At the PBE level, an aluminum atom occupying a silicon lattice site (AlSi) (site 3 of 5) in SnSi₅C₃Ge₃ [Pm] (10% Al-doped) shows a unit-cell parameter a of 6.433 Å, a b-axis lattice constant of 3.497 Å, a lattice constant c of 8.724 Å, a mean dopant-site bond length (CN = 2) of 2.032 Å and a volume change per atom of 0.143 %.
According to r²SCAN, Ge₃Si [P-6m2] has a unit-cell parameter a of 3.957 Å and a lattice constant c of 12.98 Å.
At the PBEsol level, Ir substituting for Co (14-fold site) in Ru2Co3Si5 [P4/mmm] (1 in 12) shows a unit-cell parameter a of 2.876 Å, a lattice constant c of 13.74 Å, a mean dopant-site bond length (CN = 14) of 2.639 Å and a volume change per atom of 1.383 %.
According to PBE, a bromine atom occupying a sulfur lattice site (BrS) (site 4 of 5) in a sheet of W₂MoS₅Se (sublattice concentration 1/15) has a unit-cell parameter a of 3.222 Å, a b-axis lattice constant of 16.70 Å, a thickness between the outermost atoms of 3.508 Å, a mean dopant-site bond length (CN = 3) of 2.699 Å and a change in the in-plane area per atom of 0.720 %.
At the PBE level, a nickel atom occupying a cobalt lattice site (NiCo) in CaF2-type CoSi₂ (sublattice concentration 1/8) shows a unit-cell parameter a of 5.364 Å, a mean dopant-site bond length (CN = 8) of 2.348 Å and a volume change per atom of 0.336 %.
At the PBEsol level, Ge₇C [P-43m] shows a unit-cell parameter a of 5.415 Å.
According to PBEsol, a lithium atom occupying a copper lattice site (LiCu) in AgCuIn₄ [I422] (sublattice concentration 1/4) has a unit-cell parameter a of 6.763 Å, a lattice constant c of 5.426 Å, a mean dopant-site bond length (CN = 10) of 2.889 Å and a volume change per atom of 1.069 %.
According to r²SCAN, Si₄CGe₃ [R3m] has a unit-cell parameter a of 3.753 Å and a lattice constant c of 36.81 Å.
According to PBE, a manganese atom occupying a tin lattice site (MnSn) in SnGe₅ [P3m1] (sublattice concentration 1/4) has a unit-cell parameter a of 4.117 Å, a lattice constant c of 10.31 Å, a mean dopant-site bond length (CN = 4) of 2.448 Å and a volume change per atom of -2.729 %.
At the PBEsol level, GeSi₂O₆ [C2] shows a unit-cell parameter a of 8.665 Å, a b-axis lattice constant of 4.931 Å, a lattice constant c of 5.511 Å, a density of 3.171 g/cm³, an average nearest-neighbor distance of 1.639 Å and an average nearest-neighbor distance around Ge (CN = 4) of 1.741 Å.
According to PBEsol, a carbon atom occupying a nitrogen lattice site (CN) (next to 3 Al and 1 Sc) in ScGaAl₂N₄ [Pm] (+3% biaxial strain in the (010) plane ({11-20} of the parent hexagonal lattice), 1 in 16 substituted) has a unit-cell parameter a of 5.293 Å, a b-axis lattice constant of 3.181 Å, a lattice constant c of 5.767 Å, a mean dopant-site bond length (CN = 4) of 2.076 Å and a volume change per atom of 0.715 %.
According to PBE, body-centered cubic Au has a unit-cell parameter a of 3.304 Å, a density of 18.14 g/cm³, an average nearest-neighbor distance of 2.861 Å and an average nearest-neighbor distance around Au (CN = 8) of 2.861 Å. As measured, Au (ccp, Fm-3m) has a density of 19.32 g/cm³ (293 K).
According to PBEsol, NaCrF4 [P2/m] has a unit-cell parameter a of 5.012 Å, a b-axis lattice constant of 3.053 Å, a lattice constant c of 5.016 Å, a density of 3.271 g/cm³, an average nearest-neighbor distance of 1.950 Å and an average nearest-neighbor distance around Na (CN = 6) of 2.275 Å.
At the PBE+D3(BJ) level, SnPt2Se6 [P-3m1] shows a unit-cell parameter a of 3.796 Å and a lattice constant c of 15.61 Å.
At the PBE level, Ge substituting for Si (4-fold site) in gamma-Si3N4 [Fd-3m] (1 in 12) shows a unit-cell parameter a of 7.829 Å, a mean dopant-site bond length (CN = 4) of 1.866 Å and a volume change per atom of 1.584 %.
According to PBEsol, Ta3CN2 [Amm2] has a unit-cell parameter a of 2.908 Å, a b-axis lattice constant of 9.146 Å, a lattice constant c of 5.168 Å, a density of 14.09 g/cm³, an average nearest-neighbor distance of 2.085 Å and a separation of the closest pair of atoms of 2.036 Å.
At the PBE level, a boron atom occupying a carbon lattice site (BC) (site 4 of 4) in Si₂C₃ [I-4m2] (3.33% B-doped) shows a unit-cell parameter a of 2.987 Å, a lattice constant c of 21.57 Å, a mean dopant-site bond length (CN = 4) of 1.909 Å and a volume change per atom of 0.812 %.
At the PBEsol level, a nitrogen atom occupying an oxygen lattice site (NO) (1-fold site) in BiAuO₃ [Ama2] (8.33% N-doped) shows a unit-cell parameter a of 5.667 Å, a b-axis lattice constant of 13.29 Å, a lattice constant c of 3.936 Å and a volume change per atom of -0.154 %.
According to PBEsol, BaSrO₂ [C2/m] (-3.6% biaxial strain in the (11-20) plane ({110} of the parent cubic lattice)) has a unit-cell parameter a of 6.278 Å, a b-axis lattice constant of 3.853 Å and a lattice constant c of 6.308 Å.
According to r²SCAN, a lithium atom occupying a palladium lattice site (LiPd) (site 3 of 3) in Pd₄Ni₂Ge₃ [Amm2] (25% Li-doped) has a unit-cell parameter a of 3.262 Å, a b-axis lattice constant of 11.34 Å, a lattice constant c of 6.608 Å, a mean dopant-site bond length (CN = 4) of 2.550 Å and a volume change per atom of -2.931 %.
According to PBE+D3(BJ), 1T-IrTe₂ has a unit-cell parameter a of 3.939 Å and a lattice constant c of 5.290 Å. In the lab, IrTe2 (P-3m1) shows a = 3.933, c = 5.39 Å (shuangfengite).
According to PBE, NaGeN [P6₃mc] has a unit-cell parameter a of 3.104 Å, a lattice constant c of 10.51 Å, a density of 4.151 g/cm³, an average nearest-neighbor distance of 2.176 Å and a separation of the closest pair of atoms of 2.024 Å.
According to PBE, Zn3SSeTe [P3m1] has a unit-cell parameter a of 4.098 Å and a lattice constant c of 10.03 Å.
At the PBEsol level, a cadmium atom occupying a palladium lattice site (CdPd) (11-fold site) in Pt₃Pd₃GeSi₂ [Amm2] (11.1% Cd-doped) shows a unit-cell parameter a of 3.463 Å, a b-axis lattice constant of 11.44 Å, a lattice constant c of 6.644 Å, a mean dopant-site bond length (CN = 11) of 2.823 Å and a volume change per atom of 1.187 %.
According to PBE, a nickel atom occupying a cobalt lattice site (NiCo) (site 2 of 2) in TaWCo₆ [P-6m2] (16.7% Ni-doped) has a unit-cell parameter a of 5.128 Å, a lattice constant c of 4.137 Å, a mean dopant-site bond length (CN = 12) of 2.553 Å and a volume change per atom of 0.515 %.
At the PBE level, a manganese atom occupying a zinc lattice site (MnZn) (site 1 of 2) in Mg₂CdZn₂O₅ [R3m] (25% Mn-doped) shows a unit-cell parameter a of 3.329 Å, a lattice constant c of 41.41 Å, a mean dopant-site bond length (CN = 4) of 2.021 Å and a volume change per atom of 0.771 %.
According to r²SCAN, a nitrogen atom occupying an oxygen lattice site (NO) (4-fold site) in post-perovskite CaRhO₃ (8.33% N-doped) has a unit-cell parameter a of 3.118 Å, a b-axis lattice constant of 9.825 Å, a lattice constant c of 7.274 Å, a mean dopant-site bond length (CN = 2) of 1.798 Å and a volume change per atom of -0.056 %.
According to PBE, N substituting for O (2-fold site) in Li2PbMgP2O8 [P-3] (4.17% N) has a unit-cell parameter a of 5.053 Å, a lattice constant c of 7.096 Å, a mean dopant–nearest-neighbour distance of 1.662 Å and a volume change per atom of 0.979 %.
At the PBE level, N-melilite (Y₂Si₃N₄O₃) shows a unit-cell parameter a of 7.641 Å and a lattice constant c of 4.941 Å. In the lab, it shows a = 7.597, c = 4.908 Å (melilite (akermanite type)).
At the r²SCAN level, an antimony atom occupying a silicon lattice site (SbSi) in Sn₂Ge₅Si [P3m1] (sublattice concentration 1/4) shows a unit-cell parameter a of 4.189 Å, a lattice constant c of 13.71 Å, a mean dopant-site bond length (CN = 4) of 2.754 Å and a volume change per atom of 2.285 %.
According to PBEsol, a sheet of Ge2PBr (under +2% of biaxial strain in its plane) has a unit-cell parameter a of 3.805 Å, a b-axis lattice constant of 4.505 Å and a thickness between the outermost atoms of 8.367 Å.
At the PBEsol level, an iron atom occupying an aluminum lattice site (FeAl) in Ti₃Al [P6₃/mmc] (sublattice concentration 1/6) shows a unit-cell parameter a of 5.660 Å, a lattice constant c of 4.602 Å, a mean dopant-site bond length (CN = 12) of 2.792 Å and a volume change per atom of -1.070 %.